DFT results

PBEsol gives tetragonal CuAgCo2 (P4mm) a Poisson's ratio (Hill average) of 0.324, a longitudinal speed of sound in a polycrystal of 5.142 km/s, a transverse speed of sound in a polycrystal of 2.624 km/s and an elastic Debye temperature of 379.4 K. r2SCAN predicts that wolframite-type VInO4 ((001) in-plane biaxial strain of +2.4%) has a mean electron effective mass of 2.01 electron masses.